DFT results

Q: What does PBEsol give for the (110) surface of Y3Cu2Al [P4/mmm] (7.3 Å film)?
A: The surface formation energy is 1.2 J m-2.